Simulation summary

At the PBEsol level, YAgAl4Ge2 (R-3m) shows a volume of 19.5 Å³/atom.
At the PBEsol level, a (110)-oriented surface of V$_2$MoAu (P4/mmm) (8.8 Å thick film) shows a theoretical band gap of 0.00 eV.
According to HSE06, K$_8$BC$_7$ (C222) (near configuration) has a theoretical widest gap near the Fermi level of 1.465 eV, a theoretical gap between filled and empty levels of 1.465 eV, a net spin moment of the cell of 2 μB, a largest spin moment on one atom of 0.292 μB and an interaction energy of the pair (negative for attraction) of -1.068 eV.
At the r2SCAN level, a neutral H interstitial in La4As2SbBi (P2/m) (32-atom cell) (remark: doubtful: the average over energy may be far from the value at the Fermi level itself, and can even change the other way) shows a density of states within about 0.4 eV of the Fermi level of 0.335 states/eV per atom.
At the r2SCAN0 level, Rb$_3$LaCl$_6$ (R-3) shows a theoretical widest gap near the Fermi level of 7.602 eV and a theoretical gap between filled and empty levels of 7.602 eV.
At the HSE06 level, a (10-10)-oriented surface of Hf$_2$ZnC (P6$_3$/mmc) (11.2 Å thick film) shows a work function of 3.81 eV.
At the PBEsol+SOC level, a (11-20)-oriented surface of KSmS$_2$ (R-3m) (4.1 Å thick film) shows a density of states within about 0.2 eV of the Fermi level of 1.980 states/eV per atom, a largest spin moment on one atom of 5.117 μB and a largest orbital moment on one atom, in size of 2.075 μB.
According to HSE06, the (11-20) surface of SrGaSi (P-6m2) (4.2 Å film) has a theoretical band gap of 0.00 eV.
According to r2SCAN+D3(BJ), a free-standing 2D crystal of antimony phosphide (SbP) (P-1) (1 monolayer) (remark: doubtful) has a work function of 4.55 eV.
At the HSE06 level, the (100) surface of ScGeTaO6 (P42nm) (9.3 Å film) shows a surface energy of 1.05 J/m2.
According to r2SCAN, a neutral In vacancy (site 3 of 5) in In5Al3Sb8 (Pm) (32-atom cell) has a mean outward shift of the defect site's first shell of neighbours of -0.305 Å and a largest shift of a host atom of 0.401 Å.
At the PET-OMat-S+D3(BJ) (machine-learned potential) level, Ge on the In site (Ge$_{In}$) in Sc$_2$InN$_3$ (P2/m) (1/4 substitution) shows a substitution energy of 0.61 eV.